PBEsol gives the neutral v_Co defect (8-fold site) in Fe4Co3Ni in Pmmm (32 atoms/cell) an average displacement of first-nearest-neighbor atoms away from the defect site of -0.096 angstrom and a maximum change in position of a host atom of 0.103 angstrom. r2SCAN gives the neutral v_O defect (site 3 of 4) in WTi2IrO8 in Cmm2 (24 atoms/cell) an average displacement of first-nearest-neighbor atoms away from the defect site of -0.028 angstrom and a maximum change in position of a host atom of 0.469 angstrom. r2SCAN predicts that a neutral Co-on-Fe antisite in Mg2FeCo3 in R-3m (24-atom cell) has an average displacement of first-nearest-neighbor atoms away from the defect site of 0.000 angstrom and a maximum change in position of a host atom of 0.012 angstrom. HSE06 predicts that the neutral P_Pd defect in Rb2PdP2 in Cmcm (30 atoms/cell) has an average displacement of first-nearest-neighbor atoms away from the defect site of 0.171 angstrom and a maximum change in position of a host atom of 0.824 angstrom. r2SCAN gives the neutral v_Si defect in MgNiSi in I4/mmm (30 atoms/cell) an average displacement of first-nearest-neighbor atoms away from the defect site of -0.006 angstrom and a maximum change in position of a host atom of 0.105 angstrom. r2SCAN gives the neutral v_Bi defect in In2BiSbTe4 in P2/m (32 atoms/cell) an average displacement of first-nearest-neighbor atoms away from the defect site of 0.075 angstrom and a maximum change in position of a host atom of 0.113 angstrom. r2SCAN predicts that the neutral v_Zr defect (3-fold site) in Zr4InN2 in Cmcm (28 atoms/cell) has an average displacement of first-nearest-neighbor atoms away from the defect site of 0.112 angstrom and a maximum change in position of a host atom of 0.318 angstrom. r2SCAN gives the neutral v_Au defect (next to 10 Au and 2 Ti) in TiAu8 in I4/mmm (27 atoms/cell) an average displacement of first-nearest-neighbor atoms away from the defect site of -0.074 angstrom and a maximum change in position of a host atom of 0.185 angstrom.